Calculated properties

RuB₂ (Pmmn)
functional: r²SCAN
spin polarisation of the current, negative for the minority spin: 0.00 %
lowest plasma frequency of any direction: 3.25 eV
highest plasma frequency of any direction: 4.31 eV
resistivity times mean free path: 19.6 10⁻¹⁶ Ω m²
resistivity times mean free path, along the best axis: 13.7 10⁻¹⁶ Ω m²
resistivity times mean free path, along the worst axis: 26.3 10⁻¹⁶ Ω m²